Computed values

[scalar-relativistic ωB97M-V] an isolated pair of neutral B and Mg atoms, lowest electronic state found, relative to the separate atoms (remark: not checked against measurements): V(r = 2.2 Å) = -0.237 eV
[scalar-relativistic PBE0] neutral Na atom interacting with a neutral Cr atom in vacuum, zero of energy at infinitely separated atoms, lowest electronic state obtained (remark: not checked against measurements): V(r = 0.45 Å) = 769.5 eV, V(r = 0.5 Å) = 556.3 eV, V(r = 0.6 Å) = 313.3 eV, V(r = 0.7 Å) = 194.3 eV, V(r = 0.8 Å) = 128.9 eV, V(r = 0.9 Å) = 86.73 eV
[scalar-relativistic Hartree-Fock] an isolated pair of neutral H and Mg atoms, lowest electronic state found, relative to the separate atoms (remark: not checked against measurements): V(r = 0.25 Å) = 199.9 eV, V(r = 0.3 Å) = 135.3 eV, V(r = 0.35 Å) = 96.36 eV, V(r = 0.4 Å) = 71.82 eV, V(r = 0.45 Å) = 55.63 eV, V(r = 0.5 Å) = 44.41 eV
[scalar-relativistic MP2] neutral Ga atom interacting with a neutral Cd atom in vacuum, zero of energy at infinitely separated atoms, lowest electronic state obtained (remark: not checked against measurements): V(r = 1.4 Å) = 27.94 eV, V(r = 1.5 Å) = 18.25 eV, V(r = 1.6 Å) = 11.95 eV, V(r = 1.8 Å) = 5.001 eV, V(r = 2 Å) = 1.938 eV, V(r = 2.2 Å) = 0.576 eV
[scalar-relativistic LDA] neutral Te atom interacting with a neutral Re atom in vacuum, zero of energy at infinitely separated atoms, lowest electronic state obtained (remark: not checked against measurements): V(r = 0.9 Å) = 475.5 eV, V(r = 1 Å) = 301.6 eV
[scalar-relativistic CCSD(T)] neutral He atom interacting with a neutral Nb atom in vacuum, zero of energy at infinitely separated atoms, lowest electronic state obtained (remark: not checked against measurements): V(r = 2.2 Å) = 0.095 eV
[scalar-relativistic CCSD(T)] neutral Na atom interacting with a neutral Zn atom in vacuum, zero of energy at infinitely separated atoms, lowest electronic state obtained (remark: not checked against measurements): V(r = 0.45 Å) = 894.1 eV, V(r = 0.5 Å) = 657.4 eV, V(r = 0.6 Å) = 378.2 eV, V(r = 0.7 Å) = 232.8 eV, V(r = 0.8 Å) = 144.2 eV, V(r = 0.9 Å) = 87.70 eV
[scalar-relativistic PBE0] neutral Ne atom interacting with a neutral Hg atom in vacuum, zero of energy at infinitely separated atoms, lowest electronic state obtained (remark: not checked against measurements): V(r = 2 Å) = 1.968 eV, V(r = 2.2 Å) = 0.980 eV, V(r = 2.4 Å) = 0.491 eV, V(r = 2.6 Å) = 0.244 eV, V(r = 2.8 Å) = 0.117 eV, V(r = 3 Å) = 0.053 eV
[scalar-relativistic PBE0] neutral B atom interacting with a neutral Zn atom in vacuum, zero of energy at infinitely separated atoms, lowest electronic state obtained (remark: not checked against measurements): V(r = 0.8 Å) = 61.91 eV, V(r = 0.9 Å) = 39.23 eV, V(r = 1 Å) = 25.55 eV, V(r = 1.1 Å) = 16.76 eV, V(r = 1.2 Å) = 10.90 eV, V(r = 1.3 Å) = 6.947 eV
[scalar-relativistic ωB97M-V] neutral Hf atom interacting with a neutral Pb atom in vacuum, zero of energy at infinitely separated atoms, lowest electronic state obtained (remark: not checked against measurements): V(r = 1 Å) = 337.3 eV, V(r = 1.1 Å) = 216.8 eV
[scalar-relativistic MP2] neutral Li atom interacting with a neutral Bi atom in vacuum, zero of energy at infinitely separated atoms, lowest electronic state obtained (remark: not checked against measurements; lacks spin-orbit coupling, which matters here): V(r = 1.3 Å) = 13.65 eV, V(r = 1.4 Å) = 9.622 eV, V(r = 1.5 Å) = 6.880 eV, V(r = 1.6 Å) = 4.940 eV, V(r = 1.8 Å) = 2.035 eV, V(r = 2 Å) = 0.411 eV
[scalar-relativistic Hartree-Fock] neutral Cr atom interacting with a neutral Ta atom in vacuum, zero of energy at infinitely separated atoms, lowest electronic state obtained (remark: not checked against measurements; lacks spin-orbit coupling, which matters here): V(r = 1.6 Å) = 9.556 eV, V(r = 1.8 Å) = 4.898 eV, V(r = 2 Å) = 2.654 eV